Within r2SCAN+rVV10, hexagonal BaCl₂ (space group P6̄2m, no. 189) is found to have a total magnetic moment per atom of 0.00 μB per atom. monoclinic BaMg₂P₂O₈ (space group P2₁/c, no. 14) was studied in DFT-r2SCAN (remark: without LO-TO splitting), where its top zone-centre optical mode equals 1130 cm^-1. Within r2SCAN+rVV10, hexagonal Sc₂GeTe (space group P6̄m2, no. 187) is found to have a total magnetic moment per atom of 0.00 μB per atom. tetragonal NiRb₂Br₆ (space group I4/mmm, no. 139) was studied in r2SCAN+rVV10, where its mass per unit volume equals 4.48 g/cc, its energy relative to the most stable decomposition products equals 78 meV/atom and its E_coh equals 2.80 eV per atom.